formula & space group & system & theory & remark & result \\
\hline
VOTe & Pmn21 & - & RPBE & - & density of states within about 0.2 eV of the Fermi level 0.579 states/eV per atom; spin polarisation near the Fermi level 44.41 %; largest spin moment on one atom 1.795 μB \\
Cu2Mn2AsSb & P4mm & uniaxially strained by +1.2% along [001] & DFT-LDA & not the ground state & density of states within about 0.2 eV of the Fermi level 0.579 states/eV per atom; spin polarisation near the Fermi level -37.96 %; largest spin moment on one atom 3.905 μB \\
tin germanide SnGe2 & C2/m & biaxial ε_∥ = +2%, (001) plane & DFT (PBEsol) & - & density of states within about 0.2 eV of the Fermi level 0.064 states/eV per atom; energy relative to the unstrained cell 6.613 meV/atom; mean in-plane stress, positive in tension 2.001 GPa \\
Pt-Ta-Ru compound PtTaRu2 & Fm-3m & - & DFT (PBE) & - & density of states within about 0.2 eV of the Fermi level 1.361 states/eV per atom; mean Fermi velocity 2.883 10⁵ m/s; Drude plasma energy (mean over directions) 5.002 eV; resistivity times mean free path, ρλ (mean over directions) 7.747 10⁻¹⁶ Ω m² \\
epsilon-TiH2 & I4/mmm & - & DFT-LDA & - & density of states within about 0.2 eV of the Fermi level 0.385 states/eV per atom; mean Fermi velocity 2.492 10⁵ m/s \\
chromium silicide CrSi2 & Fm-3m & - & r2SCAN meta-GGA & - & density of states within about 0.2 eV of the Fermi level 0.381 states/eV per atom; mean Fermi velocity 7.396 10⁵ m/s; spin polarisation near the Fermi level -3.24 %; largest spin moment on one atom 3.138 μB; energy relative to the P6422 structure 396.2 meV/atom \\
bismuth titanium scandium oxide Bi2TiScO6 & Amm2 & - & r2SCAN+rVV10 & - & density of states within about 0.2 eV of the Fermi level 0.317 states/eV per atom \\
CsCuVN2 & P-4m2 & - & DFT (PBEsol) & - & density of states within about 0.2 eV of the Fermi level 0.485 states/eV per atom; spin polarisation near the Fermi level 0.64 % \\
tantalum tungsten molybdenum nitride Ta2W2MoN5 & C2 & external pressure of 6 GPa & DFT (PBE) & - & density of states within about 0.2 eV of the Fermi level 0.398 states/eV per atom \\
Ni4SiGe3 & Pm & uniaxially strained by +1% along [010] & r2SCAN meta-GGA & - & density of states within about 0.2 eV of the Fermi level 0.265 states/eV per atom; energy relative to the unstrained cell 0.560 meV/atom; uniaxial stress, positive in tension 1.293 GPa \\
Ti-Ta-Co-Al compound TiTaCoAl & Pmmm & +1.12% [001]/[100] shear strain & PW91 & - & density of states within about 0.2 eV of the Fermi level 1.042 states/eV per atom; mean Fermi velocity 3.396 10⁵ m/s; energy relative to the unstrained cell 0.337 meV/atom; shear stress 0.638 GPa \\
WSbCl & P-6m2 & - & rev-vdW-DF2 & - & density of states within about 0.2 eV of the Fermi level 0.768 states/eV per atom \\
GaInAsSb & C2/m & - & DFT (PBEsol) & - & density of states within about 0.2 eV of the Fermi level 0.378 states/eV per atom; mean Fermi velocity 10.39 10⁵ m/s \\
niobium selenide NbSe2 & R3m & external pressure of 8 GPa & r2SCAN meta-GGA & - & density of states within about 0.2 eV of the Fermi level 0.759 states/eV per atom; mean Fermi velocity 2.929 10⁵ m/s \\
MgGe2TiTe5 & P3m1 & - & LAK & - & density of states within about 0.2 eV of the Fermi level 0.318 states/eV per atom; spin polarisation near the Fermi level 54.46 %; largest spin moment on one atom 0.366 μB \\
Ti2Mo2CN & I-4m2 & - & PW91 & - & density of states within about 0.2 eV of the Fermi level 0.826 states/eV per atom \\
lanthanum yttrium titanium oxide LaYTi2O6 & P4/mmm & cell parameters taken from LaYAl2O6 & DFT (PBEsol) & - & density of states within about 0.2 eV of the Fermi level 0.325 states/eV per atom \\
L12 Pt3Al & - & biaxial ε_∥ = -1.6%, (001) plane & r2SCAN+rVV10 & - & density of states within about 0.2 eV of the Fermi level 0.635 states/eV per atom; mean Fermi velocity 4.043 10⁵ m/s \\
AgCu4 & C2/m & +2% biaxial strain in the (100) plane & DFT (PBEsol) & - & density of states within about 0.2 eV of the Fermi level 0.302 states/eV per atom; energy relative to the unstrained cell 3.493 meV/atom; mean in-plane stress, positive in tension 1.762 GPa \\
hafnium zirconium selenide HfZr2Se6 & Immm & - & DFT (PBEsol) & doubtful & density of states within about 0.2 eV of the Fermi level 0.362 states/eV per atom \\
Ti5CN4 & I4/m & +1.6% biaxial (001) strain at constant perpendicular cell length & DFT (PBE) & - & density of states within about 0.2 eV of the Fermi level 0.410 states/eV per atom; energy relative to the unstrained cell 9.615 meV/atom; mean in-plane stress, positive in tension 9.559 GPa \\
PtSeTe & P3m1 & - & DFT-LDA & - & density of states within about 0.2 eV of the Fermi level 0.341 states/eV per atom \\
titanium zirconium molybdenum silicide Ti2ZrMoSi4 & Pm & uniaxially strained by -2% along [001] & WC & doubtful: the cell may not be fully relaxed & density of states within about 0.2 eV of the Fermi level 0.595 states/eV per atom \\
platinum palladium silicide PtPdSi2 & P21/m & - & optB88-vdW & - & density of states within about 0.2 eV of the Fermi level 0.256 states/eV per atom \\